RPBE ΔSCF on r2SCAN+rVV10 geometries gives a surface Ti atom (bonded to 6 Si, and to O and C of the adsorbate; level with the adsorbate-free surface's top heavy atom) beside reacted CoCp(CO)2 (split into C5H5Co (on Si and Ti), CO (on Ti) and CO (on Si and Ti)) on clean C54 TiSi₂(001) surface (coverage = 0.64/nm2) (remark: its lab check passed, but had no case like this; the thin slab distorts; the surface is metastable, as it has a lower form; other products may be lower) a core-level Ti 2p3/2 binding-energy shift (relative to the substrate's own line) of 0.61 eV.